Computed values

According to GGA-PBEsol, a single Ir adatom on Zr(0001) (remark: the adatom is metastable, as it's lower once it enters or rearranges the surface) has a distance to the closest Zr atom at the energetically most favorable site of 2.51 angstrom, an adatom height at the lowest-energy site, relative to the outermost atom of the clean surface of 1.69 angstrom and a size of the adatom's Hirshfeld spin moment at its lowest-energy binding site of 0.00 Bohr magnetons.